First-principles data

aqueous [Au(HSO4)(H2O)], linear, singlet, ligand bound by 1 sulfuryl O, protonated at sulfuryl O; ligand, in any protonation state: sulfate / ωB97M-V/SMD//B3LYP-D4 with no outer waters / Wiberg bond order from gold to the ligand's sulfuryl O: 0.34 / Au–OH2 Wiberg bond index: 0.31
[Au(SO4)2]³⁻ in aqueous solution, linear, singlet, ligand bound by 2 sulfuryl O; ligand, in any protonation state: sulfate / ωB97M-V/SMD//B3LYP-D4 with no outer waters / Wiberg bond order from gold to the ligand's sulfuryl O: 0.36